DFT results

an As vacancy with added F near the interface of Al2O3 on As-terminated GaAs(001), 0.7 Å into the GaAs from interface 1, the upper As-terminated (001) face of GaAs against Al2O3 by hybrid DFT (HSE06) (remark: one site in one model; its depth differs with its charge) => net spin moment (charge state +2) 0.00 μB, length of the F atom's shortest bond, to Al (charge state +2) 1.771 Å, intrinsic atomic orbital (IAO) charge of the F atom (charge state +2) -0.49 e